Calculated properties

| Formula | System | Theory | Remark | Bader charge of the reacting Ru atom at the transition state [e] | Bader charge of the reacting H atom at the transition state [e] |
|---|---|---|---|---|---|
| clean (110) surface of RuO$_2$ | reaction MeOH → OMe* + H* (dissociative adsorption), 1.18 nm² supercell | r²SCAN+rVV10 | r2SCAN+rVV10's magnetism here may be an artefact | 1.84 | 0.63 |